formula & space group & functional & remark & formation energy per atom [eV per atom] \\
\hline
In₃S₂ & R3̄m & r2SCAN & - & -0.51 \\
CuAu-type silver indium sulfide & - & HSE06 & - & -0.54 \\
SrCaGe₂TeS₃ & Pm & r2SCAN & - & -1.14 \\
TaGeSi & Cmmm & PET-OMat-S (machine-learned potential) & - & -0.26 \\
Zr₂PtS₂Se₄ & P3m1 & LDA & doubtful: it includes the strain energy of another functional's geometry & -1.09 \\
Pt₂ZnB & Imma & HSE06 & - & -0.25 \\
KInC₂O₆ & R3̄ & r2SCAN & - & -1.77 \\
Cu2InAlSe4 & I-42m & r2SCAN & - & -0.65 \\